Computed values

Mg5P2Te2 (space group R-3m, no. 166) by r2SCAN+rVV10 -> density 3.54 g/cm³, energy above competing phases 141 meV/atom, cohesive energy 3.12 eV/atom